Simulation summary

crystal  symmetry  case  theory  specific surface energy [J/m2]
Pd2 Y3  R-3, no. 148  (11-20)-oriented surface  r²SCAN+rVV10  1.27